AM05 predicts that In8Bi4SeS3 [C222] (remark: doubtful: it includes the strain energy of another functional's geometry) has an enthalpy of mixing ΔH_mix from the I41/amd end members In2BiSe and In2BiS of 1.362 meV atom⁻¹. r²SCAN gives In8Bi4Se3S [C222, no. 21] (remark: doubtful: the cell and its end members may not have kept one structure) an enthalpy of mixing ΔH_mix from the I41/amd end members In2BiSe and In2BiS of 1.471 meV atom⁻¹.